AgIn4 (I4/mmm) by hybrid DFT (HSE06) (remark: doubtful: it includes the strain energy of another functional's geometry) → formation energy 0.0 eV/atom
Ga5P4Sb (Cm) by SevenNet-0 (machine-learned potential) → formation energy -0.3 eV/atom
trigonal RbFeO₆I (P312, No. 149) by DFT-PBEsol → formation energy -1.0 eV/atom
Pd6AuSb2 (C2/m) by DFT-PBEsol → formation energy -0.3 eV/atom
cubic Y2O3 (Ia-3) by SOGGA → formation energy -3.6 eV/atom; vs experimental value: formation enthalpy = -1905 kJ/mol (C-type)
tetragonal MnFe₂Ni₃ (P4/mmm, No. 123) by DFT (r2SCAN) (remark: doubtful: it includes the strain energy of another functional's geometry) → formation energy -0.1 eV/atom
monoclinic Cd₂MgZnSTe₃ (Cm, No. 8) by PET-OMat-S (machine-learned potential) → formation energy -0.6 eV/atom
trigonal Ru₃Co₇Cu₄ (P3m1, No. 156) by DFT (r2SCAN) → formation energy 0.1 eV/atom
orthorhombic CsC (Pnma, No. 62) by r2SCAN+SOC (remark: doubtful: it includes the strain energy of another functional's geometry) → formation energy 0.1 eV/atom
Mg2Rh5AlB2 (P4/mbm) by PET-OMAD-S (machine-learned potential) → formation energy -0.7 eV/atom
hexagonal Mg₃Y₃PdCuGa (P-6, No. 174) by r2SCAN+SOC (remark: doubtful: it includes the strain energy of another functional's geometry) → formation energy -0.5 eV/atom
monoclinic MgCd₃SSe₃ (Pm, No. 6) by DFT-PBEsol → formation energy -0.7 eV/atom